Ga$_{6}$P$_{5}$As(10$\bar{1}$0) surface in P31m, 11.6 Å film
functional: GGA-PBEsol
ionization energy: 5.3 eV

RhCu$_{3}$ in I4/mmm
functional: HSE
density of states within about 0.4 eV of the Fermi energy: 0.406 states/eV per atom

Hf4S4TeSe3, sheet
functional: HSE
ionization energy: 6.0 eV

YTi$_{2}$Co$_{2}$(100) surface in I4/mmm, 16.4 Å film
functional: r2SCAN+rVV10
density of states within about 0.2 eV of the Fermi energy: 0.884 states/eV per atom

Li$_{2}$YBiTe$_{4}$ in P2/m, neutral interstitial tellurium, 32-atom cell, from the pure elements
functional: PET-OMat-S (machine-learned potential)
defect formation enthalpy ΔH$_{f}$: 1.6 eV

Mg$_{5}$Pt$_{6}$Ni in Immm, neutral nickel-on-magnesium antisite defect (site 1 of 3), 36-atom cell
functional: r²SCAN
mean radial displacement of the defect's first coordination shell (positive outward): -0.039 Å
maximum host-atom displacement: 0.066 Å

γ-InSe in R3m, ultrathin sheet, 1 layer
functional: GW (G₀W₀@r2SCAN)
calculated min. direct gap: 3.184 eV
experiment: bulk InSe (rhombohedral, R3m): smallest direct gap 1.35 eV

La$_{6}$RuIr$_{2}$Rh in R3, lanthanum-site hafnium (site 2 of 2), 1 in 18
functional: optB88-vdW
density of states within about 0.4 eV of the Fermi energy: 0.576 states/eV per atom